First-principles data

Compound; System; Functional; Remark; Result
GaAs (F-43m) with Ge on 6.25% of the Ga sites (1.4×10²¹ cm⁻³); periodic array of neutral dopants, at the undoped r2SCAN lattice, no spin-orbit coupling; r²SCAN; "not checked against measurements; the band is ill-defined at some k-points"; "spectral weight kept by the unfolded band (at the Fermi surface) 53 %; share of the band on Ge (at the Fermi surface) 18 %; share of the band on the replaced atom before doping (at the Fermi surface) 3.7 %"
In-substituted SiGe (F-43m, Si-site dopant fraction 6.25%, dopant concentration 1.5×10²¹ cm⁻³); ordered alloy, periodic dopants in charge state q = 0, undoped lattice parameters from r2SCAN, w/o SOC; LAK on r2SCAN geometries; not checked against measurements; "spectral weight kept by the unfolded band (at the Fermi surface) 64 %; share of the band on In (at the Fermi surface) 11 %; share of the band on the replaced atom before doping (at the Fermi surface) 2.6 %"
2H-stacked WS2 (P63/mmc) in which nitrogen substitutes for 1.56% of the sulfur atoms (impurity density 5.7×10²⁰ cm⁻³); layered bulk, neutral dopants in a periodic supercell, undoped r2SCAN+rVV10 lattice parameters, without SOC; TASK on r2SCAN+rVV10 geometries; not checked against measurements; "spectral weight kept by the unfolded band (at the Fermi surface) 52 %; share of the band on N (at the Fermi surface) 9.9 %; share of the band on the replaced atom before doping (at the Fermi surface) 0.5 %"
tetragonal SnO2 (P42/mnm) with 6.25% of the Sn atoms replaced by Ta (1.7×10²¹ cm⁻³); periodic neutral impurities, r2SCAN lattice of the undoped host, spin-orbit coupling neglected; r²SCAN; not checked against measurements; "spectral weight kept by the unfolded band (at the Fermi surface) 50 %; share of the band on Ta (at the Fermi surface) 18 %; share of the band on the replaced atom before doping (at the Fermi surface) 3.2 %"
2H-stacked MoTe2 (P63/mmc) in which arsenic substitutes for 2.08% of the tellurium atoms (impurity density 5.4×10²⁰ cm⁻³); layered bulk, neutral dopants in a periodic supercell, undoped r2SCAN+rVV10 lattice parameters, without SOC; r2SCAN on r2SCAN+rVV10 geometries; not checked against measurements; "spectral weight kept by the unfolded band (at the Fermi surface) 52 %; share of the band on As (at the Fermi surface) 7.7 %; share of the band on the replaced atom before doping (at the Fermi surface) 0.6 %"
4H-SiC (P63mc) doped with 3.8×10²⁰ cm⁻³ As (0.781% of the C sublattice); periodic neutral impurity centers of 3m symmetry, hexagonal site with a first shell of 4 Si, pristine r2SCAN lattice vectors, non-SOC calculation; TASK on r2SCAN geometries; "not checked against measurements; another form is close in energy, and other methods may prefer it"; "spectral weight kept by the unfolded band (at the Fermi surface) 69 %; share of the band on As (at the Fermi surface) 1.8 %; share of the band on the replaced atom before doping (at the Fermi surface) 0.2 %"
H-substituted ZnO (P63mc, O-site dopant fraction 6.25%, dopant concentration 2.6×10²¹ cm⁻³); regular array of uncharged dopant atoms, r2SCAN-optimized cell of the undoped host, site point group 3m, spin-orbit effects omitted; HSE06 on r2SCAN geometries; "not checked against measurements; another form is close in energy, and other methods may prefer it"; "spectral weight kept by the unfolded band (at the Fermi surface) 61 %; share of the band on H (at the Fermi surface) 2.1 %; share of the band on the replaced atom before doping (at the Fermi surface) 3.6 %"
tetragonal SnO2 (P42/mnm) with 6.25% of the Sn atoms replaced by W (1.7×10²¹ cm⁻³); periodic neutral impurities, r2SCAN lattice of the undoped host, spin-orbit coupling neglected; r²SCAN; "not checked against measurements; dopant states pin the Fermi level, so the carrier count is an estimate"; "spectral weight kept by the unfolded band (conduction band, at the level that 0.5 electrons per dopant would reach) 80 %; share of the band on W (conduction band, at the level that 0.5 electrons per dopant would reach) 6.9 %; share of the band on the replaced atom before doping (conduction band, at the level that 0.5 electrons per dopant would reach) 3.3 %"
3C-SiC (F-43m) with Bi on 1.56% of the C sites (7.6×10²⁰ cm⁻³); periodic array of neutral dopants, at the undoped r2SCAN lattice, no spin-orbit coupling; LAK on r2SCAN geometries; not checked against measurements; "spectral weight kept by the unfolded band (at the Fermi surface) 68 %; share of the band on Bi (at the Fermi surface) 4.3 %; share of the band on the replaced atom before doping (at the Fermi surface) 0.4 %"
heavily doped Si (Fd-3m) with In substituting for 1.85% of the host atoms (9.2×10²⁰ cm⁻³); periodic neutral impurities, r2SCAN lattice of the undoped host, spin-orbit coupling neglected; r²SCAN; not checked against measurements; "spectral weight kept by the unfolded band (at the Fermi surface) 67 %; share of the band on In (at the Fermi surface) 14 %; share of the band on the replaced atom before doping (at the Fermi surface) 1.9 %"
Si3Ge (P-4m2) at a substitutional In doping level of 1.5×10²¹/cm³ (12.5% of Ge positions); ordered alloy, periodic dopants in charge state q = 0, undoped lattice parameters from r2SCAN, w/o SOC; TASK on r2SCAN geometries; not checked against measurements; "spectral weight kept by the unfolded band (at the Fermi surface) 68 %; share of the band on In (at the Fermi surface) 12 %; share of the band on the replaced atom before doping (at the Fermi surface) 4.3 %"
4H-SiC (P63mc) with In on 2.08% of the Si sites (1.0×10²¹ cm⁻³); periodic array of neutral dopants, site beside 4 C (hexagonal), at the undoped r2SCAN lattice, site symmetry 3m, no spin-orbit coupling; LAK on r2SCAN geometries; "not checked against measurements; another form is close in energy, and other methods may prefer it"; "spectral weight kept by the unfolded band (at the Fermi surface) 60 %; share of the band on In (at the Fermi surface) 8.6 %; share of the band on the replaced atom before doping (at the Fermi surface) 0.6 %"